Computed values

| crystal | case | theory | remark | result |
|---|---|---|---|---|
| amorphous SiO2 with 4.1 OH per nm² | reaction O-H* + O-WCl4* → (O)2WCl3* + HCl (later ligand exchange; following O-H* + WCl5 → O-WCl4* + HCl; the grafted W is bonded to one O and one OH of the surface), 1.45 nm² cell | transition-state theory on HSE06-D3(BJ)//r2SCAN+rVV10 | r2SCAN+rVV10 missed its lab check on barriers; a higher saddle may lie on the way; a lower path may exist; one patch of a glass that a learned potential made; the products lie above the transition state | lg(k/s⁻¹) at 100 °C 4.7; lg(k/s⁻¹) at 200 °C 6.3; lg(k/s⁻¹) at 300 °C 7.4; lg(k/s⁻¹) at 400 °C 8.2 |
| otherwise passivated Si(001)-(2×1):H surface | reaction F* + H* → HF(g) (recombinative desorption) at the two atoms of one dimer (Si-F and Si-H), cell area 2.36 nm² | transition-state theory on RPBE//r2SCAN+rVV10 | r2SCAN+rVV10 missed its lab check on barriers; the products lie above the transition state; the saddle may be that of another motion | log₁₀[k(400 °C)/s⁻¹] for the barrier-crossing step -5.6; log₁₀[k(600 °C)/s⁻¹] for the barrier-crossing step -1.0; log₁₀[k(800 °C)/s⁻¹] for the barrier-crossing step 1.8; log₁₀[k(1000 °C)/s⁻¹] for the barrier-crossing step 3.8 |
| otherwise H-covered Si(001)-2×1 with rebonded SB steps | reaction PH3(g) → PH2* + H* (dissociative adsorption; PH2 goes to the Si atom and H to the Ge atom) at two neighbouring rebonded atoms at a step's foot (bare Si and bare Ge), 4.73 nm² cell | transition-state theory on rev-vdW-DF2//r2SCAN+rVV10 | r2SCAN+rVV10 missed its lab check on barriers | log10 k_ads→TS (k in s⁻¹) at 400 °C 11.3; log10 k_ads→TS (k in s⁻¹) at 600 °C 11.5; log10 k_ads→TS (k in s⁻¹) at 800 °C 11.7; log10 k_ads→TS (k in s⁻¹) at 1000 °C 11.8 |